## corundum (alumina), complex of nitrogen substituting for oxygen and nitrogen substituting for oxygen, charge +1, spin 1/2, about C1 symmetry, nucleus: O with 4 Al at 1.83 to 2.03 Å, 2.87 Å from the atom with the most spin
DFT-HSE06 results
net p-electron spin within the atom's projector augmented-wave sphere: 0.013 electrons

## bare CoSi$_{2}$(111) slab whose topmost trilayer is Si–Co–Si, C atom (bonded to O, and to Co of the surface) of intact adsorbed CO, surface concentration Γ = 0.91 nm⁻²
PBEsol ΔSCF on r²SCAN+rVV10 geometries results
remark: not checked against measurements
ΔBE(C 1s) vs. C bonded to O in CO(g) (adsorbate-free surface work function Φ added): -5.14 eV

## perovskite phase of BaTiO$_{3}$, coherent (001) layer, biaxial misfit strain u$_{m}$ = +3%, Amm2 phase, pseudo-cubic axes ordered a ≤ b
r²SCAN+rVV10 results
remark: not checked against measurements
average polar shift of Ti in the a direction: 0.182 angstrom
mean Ti polar displacement along the b axis: 0.182 angstrom
c component of the average Ti polar displacement: 0.000 angstrom

## the first transition state in the aqueous cleavage of the Hf-N bond of Hf(OH)3-NH2 (a cluster model of the oxidised surface of a nitride of Hf) by H2O2 (keeping its O-O bond), 3 further explicit waters, etchant at 1 mol/L, a path on which the metal first binds the new group; at this point: Hf-O forms
ωB97M-V/SMD//B3LYP-D4 results
Wiberg bond order between the central Hf and the leaving N: 0.33
IAO atomic charge at the Hf centre: 1.79 e
leaving N atom charge (IAO): -0.80 e
Wiberg index for the partially formed Hf-O bond: 0.04

## gaseous SnF3Br, name: bromotrifluorotin
ωB97M-V//ωB97X-D3(BJ) results
remark: not checked against measurements
first vertical ionization energy: 12.21 eV
adiabatic IP: 11.57 eV
EA (vertical): 1.42 eV
EA_adiab: 2.58 eV
VDE (anion): 3.89 eV

## w-Al$_{0.75}$Sc$_{0.25}$N with 18.8% Ge and 6.25% compensating vacancies on the cation sublattice, zero stress, one Al$_{24}$Sc$_{12}$Ge$_{9}$N$_{48}$ special quasirandom structure (SQS)
r²SCAN+rVV10 results
effective coordination number of aluminum: 3.9
mean bond distance of Al to its bonded neighbours: 1.894 angstrom
effective coordination number of germanium: 3.9
mean bond distance of Ge to its bonded neighbours: 1.867 angstrom
effective coordination number of scandium: 4.1
mean bond distance of Sc to its bonded neighbours: 2.093 angstrom

## unsupported (010) nanosheet comprising 6 cationic layers of antipolar Pbca-Hf$_{0.5}$Zr$_{0.5}$O$_{2}$, indices based on a 10.0 × 5.2 × 5.1 Å unit cell, layered Hf/Zr ordering, bare surfaces
one-shot HSE06 on r²SCAN+rVV10 orbitals and geometries results
remark: not checked against measurements; the k-mesh can miss a band edge
ionization energy (IE) on the side with the higher vacuum energy: 9.08 eV
ionization potential (IP) at the face with the lower vacuum level: 8.18 eV
E$_{vac}$ − E$_{CBM}$ at the surface with the higher vacuum level: 4.34 eV
EA (lower-vacuum-level face): 3.44 eV
theoretical bandgap energy (counting any surface states): 4.7 eV

## GaAs (F-43m) with 6.25% of the Ga atoms replaced by C (1.4×10²¹ cm⁻³), periodic neutral impurities, r2SCAN lattice of the undoped host
DFT-r2SCAN results
remark: not checked against measurements
theoretical shift in band-gap energy when only the dopants' lattice strain is included: 0.201 eV

## low-density a-InGaZnO$_{4}$ (ρ = 5.53 g/cm³), O atom (bonded to 1 In, 1 Ga and 2 Zn; 2.97 Å from the defect) at an O vacancy (charge 0; the missing O was bonded to 3 In and 1 Zn; nearest metals In at 1.7 Å, Zn at 2.0 Å, In at 2.5 Å, In at 2.9 Å and In at 2.9 Å)
DFT-r2SCAN results
remark: not checked against measurements; a learned potential made the glass; with the core hole its sign may differ
initial-state ΔBE(O 1s) vs. the O mean in the defect-free film: 0.24 eV
O 1s binding energy shift in the initial-state approximation, relative to the same atom without the defect: 0.24 eV

## gaseous NMe2, name: dimethylaminyl radical
binary-encounter-Bethe (BEB) theory on Hartree-Fock orbitals with an ωB97M-V threshold results
remark: not checked against measurements; its ionization threshold is unsure
electron energy at the ionization cross section maximum: 79 eV

## a-SiO$_{2}$ (4.1 OH/nm²), (benzene)(1,3-cyclohexadiene)ruthenium adsorbed on a full inhibitor layer of (dimethylamino)trimethylsilane (bound by SiMe3(NMe2) + H* → SiC3H9* + C2H7N; 2.8 per nm²), 1.45 nm² slab cell, gas phase at 10 Pa
transition-state theory on HSE06-D3(BJ)//r²SCAN+rVV10 results
remark: not checked against measurements; one patch of a glass that a learned potential made; the slab has a lower form; with estimated vibrations
base-10 logarithm of the equilibrium fractional coverage of the intact adsorbate at 250 °C, without reactions: -8.3

## free-standing HfO$_{2}$ slab (parent phase: polar orthorhombic Pca21, orientation: (101), cation layers: 6), polar axis ∥ c, adsorbate-free
PBEsol on r²SCAN+rVV10 geometries results
remark: not checked against measurements; it may have no barrier to the lower form; only metastable
E$_{vac}$ at the face with positive polarisation charge referenced to E$_{vac}$ at the face with negative polarisation charge: -1.91 eV

## a-Ta$_{2}$O$_{5}$ (4.7 OH/nm²), MoO2Cl2 adsorbed on a full inhibitor layer of trimethoxy(propyl)silane (bound by Si(nPr)(OMe)3 + H* → SiC5H13O2* + CH4O; 1.6 per nm²), 1.27 nm² supercell
optB88-vdW//r²SCAN+rVV10 results
remark: not checked against measurements; one patch of a glass that a learned potential made; the slab has a lower form
energy change on adsorption of the intact molecule (negative if bound): -0.98 eV

## bare Mo(110), reaction MoO2Cl2 → MoOCl2* + O* at a full inhibitor layer of trichloro(propyl)silane (bound by Si(nPr)Cl3 → SiC3H7* + 3 Cl*; 2.0 per nm²), 1.54 nm² cell
r²SCAN+rVV10 results
remark: not checked against measurements; the inhibitors move aside, over an unknown barrier
transition-state energy relative to the separated reactants: -1.46 eV
E$_{TS}$(inhibited) − E$_{TS}$(uninhibited), each at its best site: 3.70 eV
adsorbed-product state energy with respect to the isolated reactants: -1.65 eV

## bare Ru(0001) versus amorphous Si3N4 with 4.3 F and 4.3 NH per nm², initial uptake of tricarbonyl(trimethylenemethane)ruthenium after the inhibitor (dimethylamino)trimethylsilane (100 Pa; a full layer wherever it stays), partial pressure of the precursor: 10 Pa
transition-state theory on r²SCAN+rVV10 (no better than guessing on published processes) results
remark: this method missed its lab check on sticking probabilities; first steps on ideal surfaces, not a film's selectivity; one patch of a glass that a learned potential made; the limits are for a further step that takes 1 s or no time; the slab has a lower form; this approach missed its lab check on selectivity; uptake on Ru(0001) is rough; uptake on fluorinated Si3N4 may be too low
lower limit of log10 of the uptake rate on Ru(0001) over that on fluorinated Si3N4 (250 °C): 0.0
lower limit of log10 of the uptake rate on Ru(0001) over that on fluorinated Si3N4 (350 °C): -0.2
upper limit of log10 of the uptake rate on Ru(0001) over that on fluorinated Si3N4 (250 °C): 2.1
upper limit of log10 of the uptake rate on Ru(0001) over that on fluorinated Si3N4 (350 °C): 2.6

## amorphous In-Ga-Zn-O (In:Ga:Zn = 1:2:1), In atom (neighbours O at 2.09, 2.15, 2.55 and 2.64 Å; nearest metal In at 3.14 Å; 2.6 Å from the defect) with the most spin in its sphere at an O vacancy holding one H (charge 0; as H on metal; the missing O was bonded to 1 In and 2 Zn; nearest metals Zn at 1.8 Å, Zn at 1.8 Å, In at 2.6 Å, Ga at 3.3 Å and Ga at 3.7 Å)
LAK on r²SCAN geometries results
remark: a learned potential made the glass; this form is never the stable one in HSE06
local s spin magnetization inside the PAW sphere: 0.260 electrons
α minus β p-electron population in the atom's PAW sphere: 0.074 electrons
d contribution to the atomic spin moment inside the PAW sphere: -0.006 electrons

## CH$_{3}$C(CH$_{3}$)OH(ads) → CH$_{3}$C(CH$_{2}$)OH(ads) + H(ads) on the Co(0001) surface
harmonic transition-state theory on optB88-vdW//rev-vdW-DF2 results
remark: the same calculation in rev-vdW-DF2 missed its lab check on barriers
decadic logarithm of the forward rate coefficient in s⁻¹ at 200 °C: 8.4
decadic logarithm of the forward rate coefficient in s⁻¹ at 300 °C: 9.2
decadic logarithm of the forward rate coefficient in s⁻¹ at 400 °C: 9.7
log10 k$_{b}$ (s⁻¹ per site, unit coverages) at 300 °C: 4.8

## indium phosphide (InP) (F$\bar{4}$3m, #216), Sb_P at the ISF on the (111) plane, in the q = 0 charge state
r²SCAN (VASP) results
antimony Bader net charge at the nearest site to the fault plane: -0.5 e
closest antimony–indium contact at the position nearest the plane of the fault: 2.761 angstrom
off-center displacement of Sb at the site closest to the fault plane: 0.01 angstrom
QTAIM charge of Sb at a site remote from the fault: -0.5 e
minimum Sb–In distance far from the fault plane: 2.759 angstrom
Sb off-site displacement (far from the fault plane): 0.00 angstrom

## aqueous cleavage of the Si-N bond of SiF3-NHSiH3 (a cluster model of silicon nitride) by water (helped by NH4⁺), plus 3 explicit H2O, etchant conc. 1 M, proceeding associatively
LC-ωPBE-D3(BJ)/SMD//B3LYP-D4 results
remark: this method missed its lab check; in ωB97M-V/SMD it lies below a neighboring minimum, so is no barrier from that side
ΔG‡(TS2, H transfer) measured from the separated reactants at 25 °C: 21.6 kJ mol⁻¹
G(TS3, H transfer) − G(isolated reactants) at 25 °C: 16.6 kJ mol⁻¹

## a-InGaO (In:Ga = 1:1), Ga atom (neighbours O at 1.84, 1.85 and 1.85 Å; H at 1.61 Å; nearest metal Ga at 3.02 Å; 1.61 Å from the defect) at an O vacancy holding two H (charge 0; as two H on metals; the missing O was bonded to 2 In and 1 Ga; nearest metals Ga at 1.9 Å, In at 2.1 Å, In at 2.2 Å, Ga at 3.6 Å and In at 3.7 Å)
HSE06 on r²SCAN geometries results
remark: such values missed their lab check; a learned potential made the glass
⁷¹Ga QCC (C_Q): 12.7 MHz
electric-field-gradient (EFG) asymmetry η: 0.48

## amorphous RuO$_{2}$ film on Ru(0001) bearing 3.8 OH/nm² (model of the native oxide on Ru), HfCl4 adsorbed on a full inhibitor layer of (dimethylamino)trimethylsilane (bound by SiMe3(NMe2) + H* → SiC3H9* + C2H7N; 2.5 per nm²), less one molecule per cell,, 1.57 nm² supercell
transition-state theory on rev-vdW-DF2//r²SCAN+rVV10 results
remark: not checked against measurements; its electronic state is in doubt; one patch of a glass that a learned potential made; with estimated vibrations
Arrhenius activation energy of molecular desorption at 250 °C: 2.04 eV
base-10 logarithm of the rate constant for desorption of the intact molecule in s⁻¹ at 150 °C: -5.5
base-10 logarithm of the rate constant for desorption of the intact molecule in s⁻¹ at 250 °C: -0.9
base-10 logarithm of the rate constant for desorption of the intact molecule in s⁻¹ at 350 °C: 2.2

## aqueous species Sc(HO$_{2}$)$_{2}$(H$_{2}$O)$_{4}$⁺, distorted dodecahedral, singlet, ligand bound by 2 O and 2 OH, protonated at coordinated O ×2; ligand, in any protonation state: peroxide
ωB97M-V/SMD//B3LYP-D4 with no outer waters results
lowest Wiberg bond order from Sc to the ligand's O: 0.55
highest Wiberg bond order from Sc to the ligand's O: 0.56
lowest Wiberg bond order from Sc to the ligand's OH: 0.26
highest Wiberg bond order from Sc to the ligand's OH: 0.27
smallest Wiberg bond order among the Sc–OH2 bonds: 0.28
largest Sc–O(water) Wiberg bond index: 0.29

## Ge(100)-(2×1), with one OH and one H on each dimer, and every OH on the same side of the row, reaction O-H* + SiH3(NiPr2) → O-SiH3* + HNiPr2 (first ligand exchange), 1.28 nm² cell
ωB97M-V//r²SCAN+rVV10 results
remark: r2SCAN+rVV10 missed its lab check on barriers; a higher saddle may lie on the way; includes a rearrangement after desorption
overall energy barrier including desorption (largest rise from any state to a later one): 0.60 eV

## gas-phase dissociative electron attachment e⁻ + HfMeCl → HfCl + CH3⁻
B2GP-PLYP-D3(BJ)//ωB97X-D3(BJ) results
remark: not checked against measurements; spin-contaminated
thermodynamic energy threshold E$_{thr}$ at 0 K: 3.11 eV